DFT results

Task: estimate the r²SCAN+SOC result for Cd substituting for Au in Au2Cu13 [P-1] (1 in 4) (remark: doubtful: it includes the strain energy of another functional's geometry).
Answer: substitution energy 0.41 eV

Task: estimate the MACE-MPA-0+D3(BJ) (machine-learned potential) result for the Mo<sub>Ga</sub> defect (site 2 of 2) in gamma-gallium selenide (1 in 14).
Answer: substitution energy 2.63 eV

Task: estimate the HSE06 result for the Zn<sub>Pt</sub> defect in filled skutterudite BaPt<sub>4</sub>Ge<sub>12</sub> (1 in 8) (remark: doubtful).
Answer: substitution energy 1.97 eV

Task: estimate the GGA-PBEsol result for In substituting for Sn in Fe2CoSn [F-43m] (1 in 8).
Answer: substitution energy 0.57 eV

Task: estimate the optB88-vdW result for the Sc<sub>Y</sub> defect in Y<sub>2</sub>Cu<sub>6</sub>Al [P-3m1] (1 in 6) (remark: doubtful: it includes the strain energy of another functional's geometry).
Answer: substitution energy 0.27 eV

Task: estimate the r²SCAN result for the Hg<sub>Zn</sub> defect in Pd<sub>8</sub>Zn<sub>2</sub>P [P4/mmm] (1 in 8).
Answer: substitution energy 0.72 eV

Q: What does optB86b-vdW give for the Ir<sub>Cd</sub> defect in stannite-type Cu<sub>2</sub>CdSnTe<sub>4</sub> (1 in 4) (remark: doubtful: it includes the strain energy of another functional's geometry)?
A: The substitution energy is 1.89 eV.

Task: estimate the BLYP result for Si substituting for P in AgZnPS4 [I-4] (1 in 5) (remark: doubtful: it includes the strain energy of another functional's geometry).
Answer: substitution energy -0.69 eV

Q: What does WC give for Na substituting for Li in Cs2LiTlCl6 [Fm-3m] (1 in 4)?
A: The substitution energy is 0.17 eV.

Task: estimate the HSE06 result for the Sn<sub>Bi</sub> defect in Ga<sub>2</sub>SbBi [P-4m2] (1 in 8) (remark: doubtful: it includes the strain energy of another functional's geometry).
Answer: substitution energy 0.42 eV

Task: estimate the rVV10 result for the Ce<sub>W</sub> defect in 2H-tungsten ditelluride [P6<sub>3</sub>/mmc] (1 in 8).
Answer: substitution energy -1.15 eV

Q: What does HSE06 give for the In<sub>Ta</sub> defect in orthorhombic lanthanum tantalate (1 in 4)?
A: The substitution energy is 9.73 eV.

Task: estimate the BEEF-vdW result for Sc substituting for Y in Y2Co3ZnGe4 [C222] (1 in 6) (remark: doubtful: it includes the strain energy of another functional's geometry).
Answer: substitution energy 0.68 eV

Q: What does HSE06 give for the Ge<sub>Sn</sub> defect (site 2 of 3) in La<sub>2</sub>Pt<sub>3</sub>AgSn<sub>4</sub> [P-4m2] (1 in 16)?
A: The substitution energy is 0.10 eV.

Task: estimate the r²SCAN result for Hg substituting for In in YTl2InBr6 [R3] (1 in 4) (remark: doubtful: a missing or small moment may come from starting with too little spin, or none).
Answer: substitution energy 1.45 eV

Task: estimate the SevenNet-l3i5 (machine-learned potential) result for the Cu<sub>Mg</sub> defect in Mg<sub>2</sub>AuIn [P4/mmm] (1 in 16).
Answer: substitution energy 0.74 eV

Task: estimate the SevenNet-l3i5 (machine-learned potential) result for F substituting for N in Hf3Zr6N [Cmc21] (1 in 4).
Answer: substitution energy 0.34 eV

Q: What does r²SCAN give for the Ge<sub>Ti</sub> defect in Ti<sub>3</sub>Se<sub>4</sub> [P6<sub>3</sub>/m] (1 in 12)?
A: The substitution energy is 3.54 eV.

Task: estimate the GGA-PBEsol result for the B<sub>Si</sub> defect (site 1 of 4) in ordered Ge<sub>0.75</sub>Si<sub>0.25</sub> [P3m1] (1 in 12).
Answer: substitution energy 0.96 eV

Q: What does r²SCAN give for Sc substituting for Zn in zinc-blende ZnS [F-43m] (1 in 27) (remark: doubtful)?
A: The substitution energy is -0.51 eV.

Task: estimate the PET-OMat-S (machine-learned potential) result for Ag substituting for Cu in Cu2NiZnTe4 [I-42m] (1 in 8).
Answer: substitution energy 0.13 eV

Task: estimate the r²SCAN result for Sb substituting for Nb (next to 1 C and 5 N) in Ti5Nb3C2N6 [Pm] (1 in 6).
Answer: substitution energy 6.60 eV

Q: What does HSE06 give for the Ag<sub>Ta</sub> defect in tantalum disilicide [P3<sub>2</sub>12] (1 in 9) (remark: doubtful: it includes the strain energy of another functional's geometry)?
A: The substitution energy is 4.36 eV.

Task: estimate the GGA-PBEsol result for the Hf<sub>Nb</sub> defect (14-fold site) in Nb<sub>3</sub>GaC [Cmcm] (1 in 18).
Answer: substitution energy -0.25 eV